DFT results

| crystal | symmetry | case | method | remark | surface energy γ [J m-2] |
|---|---|---|---|---|---|
| Ti2RuCu (110) | P4/mmm, tetragonal | 8.6 Å thick layer | PBEsol | - | 2.14 |
| GeSiCSn | P3m1 | (11-20) surface, 5.6 Å film | LDA | doubtful: it includes the strain energy of another functional's geometry | 1.16 |
| Rb2PdC2 (11-20) | P-3m1, trigonal | 10.7 Å thick layer | r²SCAN | - | 0.34 |
| ordered Mg0.5Zn0.5O (010) | C2/m, monoclinic | 7.5 Å thick layer | vdW-DF-cx | doubtful: it includes the strain energy of another functional's geometry | 2.35 |
| CoNiSi4 (11-20) | R-3m, rhombohedral | 3.8 Å thick layer | PBE | doubtful: it includes the strain energy of another functional's geometry | 1.47 |
| Li3PS4 | I-42m | (100) surface, 8.3 Å film | CHGNet 0.3.0 (machine-learned potential) | - | 0.24 |
| WMoGe2Si2 | C2/m | (100) surface, 12.0 Å film | WC | doubtful: it includes the strain energy of another functional's geometry | 2.06 |
| WGeSi (100) | I4mm, tetragonal | 9.9 Å thick layer | WC | doubtful: it includes the strain energy of another functional's geometry | 2.54 |